Calculated properties

According to DFT-r2SCAN, Hf2FeSi2 (space group P4/mbm, no. 127) has a net spin moment of 0.0 μB/atom. At the DFT-r2SCAN level, Er3Cu4Si4 (space group Immm, no. 71) shows a Cu-site V_zz of -2.06 ×10²¹ V/m², a (V_xx − V_yy)/V_zz at the Cu site of 0.63, a Cu quadrupolar coupling magnitude of 10.9 MHz and a highest Cu NQR frequency of 5.82 MHz. At the DFT-r2SCAN level, VFe2Ru (space group F-43m, no. 216) shows an enthalpy of formation of -0.1 eV/atom. At the DFT-r2SCAN level, Li2PtP2 (space group P4/mbm, no. 127) shows an average Bader charge of Li of 0.88 e, an average Bader charge of Pt of -0.59 e and an average Bader charge of P of -0.59 e.